According to OFR2, SrNi3O4 (space group #223) has a volume per atom of 10.5 Å³/atom.
At the r2SCAN meta-GGA level, Al6NP4As (space group #156) (at 6 GPa) shows a volume per atom of 18.0 Å³/atom.
At the DFT (PBEsol) level, PtPd2Zn6 (space group C2/m) shows a volume per atom of 13.8 Å³/atom.
At the DFT (PBEsol) level, Ba2FeNi3P8 (space group #115) shows a volume per atom of 17.1 Å³/atom.